Task: estimate the PBE0@PBE result for a neutral O monovacancy (VO) (site 1 of 2) in Ge2HfO8Zr (I-4, No. 82) (24-atom cell).
Answer: calculated widest gap near the Fermi level 4.664 eV and calculated gap between filled and empty levels 4.664 eV